According to r²SCAN+rVV10//rev-vdW-DF2, MoOI4* → MoOI3* + I* on the Mo/Si-terminated (110) surface of tetragonal MoSi2 (remark: the same calculation in rev-vdW-DF2 missed its lab check) has an activation energy from the adsorbed reactant of 0.20 eV and a transition-state energy referenced to the vapor-phase reactant of -6.61 eV.

According to LDA on r²SCAN+rVV10 geometries, a free-standing (0001) film of 6 cation layers cut from hexagonal (P-3m1) La2O3 (indexed on a 3.9 × 3.9 × 6.1 Å cell, 2×2 cell, bare, doped with 2 Sr for La and 1 O vacancy per 53 Å² cell, dopants in the outermost cation layer) (remark: not checked against measurements) has a solution energy (taking up rock-salt SrO and giving off hexagonal La2O3) of 0.383 eV per Sr and a ΔE_vac(doped) − ΔE_vac(undoped) with ΔE_vac taken as dopant-side face minus far face of -0.24 eV.

According to harmonic transition-state theory on RPBE//rev-vdW-DF2, AlH(CH3)2* dissociation to Al(CH3)2* and H* on the Al/Ir-terminated IrAl(110) surface at a preadsorbed CH2CHCH2 coverage of 2.9 nm⁻² (lateral cell area: 1.02 nm²) (remark: an earlier saddle may be higher) has a decadic logarithm of the forward rate coefficient in s⁻¹ at 200 °C of -0.7, a decadic logarithm of the forward rate coefficient in s⁻¹ at 300 °C of 1.8, a decadic logarithm of the forward rate coefficient in s⁻¹ at 400 °C of 3.5, a log10 of the reverse reaction rate per site in s⁻¹ at unit coverages and 300 °C of 0.9 and a log10 of the reactive sticking coefficient at 300 °C, neglecting site blocking by the layer of -2.3.

According to r²SCAN on HSE06 geometries, a mercury atom occupying a silicon lattice site in zinc-blende SiGe (an ordered alloy, charge 0, spin 1, about C3v symmetry, nucleus: Si with 4 Ge at 2.37 to 2.40 Å, 4.78 Å from the atom with the most spin, mean of 3 alike) (remark: the ground state is unsure; the isotropic part lacks core polarization) has a ²⁹Si a_iso of -4.29 MHz and a ²⁹Si anisotropic HFCC A_aniso (A∥ = A_iso + 2A_aniso) of -1.19 MHz.